Simulation summary

compound & system & functional & remark & E_t − E_v (+2/+1), ZnO [eV] & E_t − E_v (+2/0), ZnO [eV] \\
\hline
an O vacancy near the interface of amorphous Al2O3 on ZnO(11-20) & 4.2 Å into the amorphous Al2O3 from interface 1, at a site bonded to 3 Al & TASK & one site in one model; one charge is only metastable; a lower structure may be missing; the same calculation in HSE06 missed its lab check & 4.58 & 3.69 \\